{"compound": "antipolar Pbca HfO2 (201) slab in vacuum (8 cation layers)", "system": "hkl in the 10.0 × 5.2 × 5.0 Å cell setting, 6 H2O/74 Å² adsorbed on each face", "method": "r2SCAN+rVV10", "remark": "not checked against measurements", "distance between cation planes 1 and 2, counting inward from the surface (average of top and bottom faces) [Å]": 1.666, "distance between cation planes 2 and 3, counting inward from the surface (average of top and bottom faces) [Å]": 1.818, "distance between cation planes 3 and 4, counting inward from the surface (average of top and bottom faces) [Å]": 1.761, "distance between cation planes 4 and 5, counting inward from the surface (average of top and bottom faces) [Å]": 1.786}
{"compound": "zinc-blende GaP", "space_group": "F-43m", "system": "H interstitial (H_i), total magnetic moment 0 μB for q = +1 and 1 μB for q = 0, metastable configuration at q = 0", "method": "DD-r2SCAN", "remark": "one charge is never the lowest (negative U); such values missed their lab check", "0 K emission peak width (FWHM) for capture of a CBM electron by the +1 charge state [eV]": 0.12, "emission bandwidth at 0 K for hole capture by a center of charge 0 [eV]": 0.24}